Simulation summary

When a silicon-for-nitrogen substitution (Si_N) (next to 4 Ga) in AlGa2N2As (space group P3m1) (1 in 8) is calculated with DFT (PBEsol), the density of electronic states g(E) within roughly 0.4 eV on either side of the Fermi level is 0.115 states/eV per atom.
When a neutral vacant sulfur site (Va_S) (site 1 of 4) in SnHfS4 (space group P3m1) (24-atom cell, from the pure elements) is calculated with MACE-MPA-0+D3(BJ) (machine-learned potential), the E_f is 1.93 eV.
When a neutral C interstitial in TaC (space group P63mc) (36-atom cell) is calculated with DFT (PBEsol), the maximum atomic displacement in the host lattice is 1.550 Å.
When the (001) surface of TiMoN2O2 (space group C2/m) (12.6 Å film) is calculated with DFT (PBEsol), the calculated VBM–CBM gap is 1.33 eV.
When Te (space group P4/mmm) is calculated with DFT (r2SCAN), the density of electronic states g(E) within roughly 0.4 eV on either side of the Fermi level is 0.570 states/eV per atom.
When TiZr2HfO8 (space group I-4) is calculated with hybrid DFT (HSE06), the calculated VBM–CBM gap is 5.04 eV.
We ran SevenNet-l3i5 (machine-learned potential) on LaScTa2O8 (space group Cm) and found that its cell volume per atom is 13.9 Å^3/atom.
We ran DFT (PBE) on a neutral vacant zirconium site (Va_Zr) (site 2 of 2) in NbZr3C4 (space group R-3m) (32-atom cell, from the pure elements) and found that its E_f is 8.80 eV.
We ran SevenNet-0 (machine-learned potential) on Si4Ge3C (space group P3m1) and found that its mixing enthalpy with respect to P63mc SiC and P63mc SiGe is 305.7 meV atom⁻¹.
When AlGaSb2 (space group R3m) is calculated with DFT (PBEsol), the unit-cell edge length a is 4.337 Å, the length of lattice vector c is 21.24 Å, the mass per unit volume is 4.898 g/cm3, the mean nearest-neighbour (NN) spacing is 2.652 Å and the shortest interatomic distance d_min is 2.649 Å.
When the (001) surface of Co2P (space group Pnma) (13.1 Å film) is calculated with PBE+rVV10L, the work function is 4.94 eV.
We ran DFT (PBE) on C3Si(11-20) surface (space group R3m) (8.5 Å film) and found that its γ_surf is 1.96 J/m^2.
We ran PET-OMat-S (machine-learned potential) on NiCo2Si6(100) surface (space group Immm) (7.6 Å film) and found that its γ_surf is 1.54 J/m^2.
We ran DFT (LDA) on the (010) surface of Ga (space group Cmce) (15.5 Å film) (remark: doubtful) and found that its density of electronic states g(E) within roughly 0.2 eV on either side of the Fermi level is 0.509 states/eV per atom.
We ran DFT (r2SCAN) on SnGeSSe(11-20) surface (space group R3m) (6.0 Å film) and found that its calculated VBM–CBM gap is 0.94 eV.
When a fluorine-for-oxygen substitution (F_O) (next to 4 Li and 2 Ti) in TiLiO2 (space group P4/mmm) (1 in 16) is calculated with DFT (PBEsol), the density of electronic states g(E) within roughly 0.4 eV on either side of the Fermi level is 0.332 states/eV per atom.